Simulation summary

Calculations on As on In's site in CuPt-ordered In2AsP (R3m) (site 3a at 0 0 0) with r²SCAN+rVV10 with HSE06 band edges (remark: further charges may be stable) yield a zero-phonon transition energy for hole capture by the q = +1 defect of 0.45 eV, an E_rel (h⁺ capture at q = +1) of 0.19 eV, an avg. phonon energy (h⁺ capture at q = +1) of 24 meV, a S (Huang–Rhys, lower bound) for h⁺ capture at q = +1 of 7.6, a classical activation barrier to radiationless hole capture at a centre of charge +1 of 0.09 eV and a luminescence peak if a centre of charge +1 captures a hole radiatively of 0.26 eV. Calculations on the neutral Cu vacancy (V_Cu) in L10 CuAu (Cu-rich chemical potentials) with DFT (r2SCAN) yield a formation energy without structural relaxation of 0.55 eV and a change in total magnetic moment of 0.0 μB. Calculations on the (130) surface of BaYCuSe3 (Cmcm) (ending in Cu over Ba, from the bulk band edges) with hybrid DFT (HSE06) yield a VBM depth below vacuum of 4.50 eV. With hybrid DFT (HSE06), we obtain for the (010) surface of La4N2Se2S (C2/m) (ending in La4N2Se2S over La4N2Se2S, from the bulk band edges) a VBM depth below vacuum of 3.96 eV. With DFT (r2SCAN), we obtain for a dilute Al solute in L12 Mn3Ir (remark: it replaces Mn) a solution enthalpy at the solid solubility limit of 0.04 eV and a volume change ΔV of -0.3 Å³ per solute atom. Calculations on Mn5GaSe8(110) surface (F-43m) (MnSe2-terminated, with MnSe2 beneath) with DFT (r2SCAN) yield a work function of 5.46 eV. Calculations on a (100)-oriented surface of Na2VO(P2O7) (P2_1/c) (terminated by O (out of NaO), with Na (out of NaO) and OP beneath, from the bulk band edges) with hybrid DFT (HSE06) yield a VBM depth below vacuum of 7.53 eV. Calculations on the Cl vacancy (V_Cl) in AgBiSCl2 (Cmcm) with r²SCAN with HSE06 band edges (remark: further charges may be stable) yield an E(+/−) - E_VBM of 1.66 eV and an E_CBM - E(+/−) of 0.30 eV. Calculations on the neutral Mg vacancy (V_Mg) in ordered Mg0.75Zn0.25Se (P-43m) (Mg-rich chemical potentials) with r²SCAN+rVV10 yield a change in total magnetic moment of 0.0 μB. With hybrid DFT (HSE06), we obtain for the Si-B pair (Si_N–B_Si) in β-Si3N4 (remark: B_Si–Si_N(-2) can rearrange into a lower defect; B_Si–Si_N can rearrange into a lower defect) a metastable E(−/2−) - E_VBM of 3.72 eV and a metastable E_CBM - E(−/2−) of 2.06 eV. With PBE0, we obtain for the H-Fe pair (H_i–Fe_Ga) in beta-Ga2O3 (C2/m) an E(2+/+) - E_VBM of 0.69 eV and an E(+/0) - E_VBM of 3.49 eV. Calculations on the Mg-Mg pair (Mg_Hf–Mg_Hf) in ordered Hf0.5Zr0.5O2 (Pc) (compositionally ordered alloy) with hybrid DFT (HSE06) (remark: the host may rearrange around Mg_Hf–Mg_Hf(-2)) yield a metastable E(−/2−) - E_VBM of 1.13 eV, a metastable E_CBM - E(−/2−) of 4.46 eV, a metastable E(2−/3−) - E_VBM of 2.30 eV and a metastable E_CBM - E(2−/3−) of 3.28 eV.